According to MS1, substitutional Ta on the Hf site (site 2 of 2) in ZnHf$_{4}$GeC$_{2}$ (space group P$\bar{6}$m2) (site fraction 1/16) (remark: doubtful: it includes the strain energy of another functional's geometry) has a substitution energy of 0.31 eV. At the r2SCAN level, substitutional Pb on the Na site (site 1 of 2) in weberite-type GaNiNa$_{2}$F$_{7}$ (site fraction 1/8) (remark: not the ground state) shows a substitution energy of 4.09 eV. According to r²SCAN+SOC, substitutional Ag on the In site in InZn$_{2}$Ca$_{2}$ (space group P4/mbm) (site fraction 1/6) (remark: doubtful: it includes the strain energy of another functional's geometry) has a substitution energy of 0.78 eV. At the r2SCAN level, substitutional Ge on the P site in VY$_{2}$PO$_{8}$ (space group I$\bar{4}$m2) (site fraction 1/4) shows a substitution energy of 5.54 eV.